La3PSe2 (Immm), (001) surface, 12.8 Å film by PET-OMat-S (machine-learned potential) -> surface energy 0.67 J/m²
LaBa₄O₅ (100) (I4, tetragonal), 8.5-Å-thick slab by HSEsol (remark: doubtful: it includes the strain energy of another functional's geometry) -> surface energy 0.48 J/m²